Calculated properties

Compound; Case; Functional; Remark; Oxygen-17 quadrupolar coupling C_Q [MHz]
InGaZnO4 in the amorphous state; "O atom (bonded to 4 Zn; 3.00 Å from the defect) at an O vacancy (charge 0; the missing O was bonded to 2 In, 1 Ga and 1 Zn; nearest metals In at 1.9 Å, Zn at 2.0 Å, Ga at 2.0 Å, In at 2.1 Å and Zn at 3.3 Å)"; LAK on r2SCAN geometries; "such values missed their lab check; a learned potential made the glass"; 2.45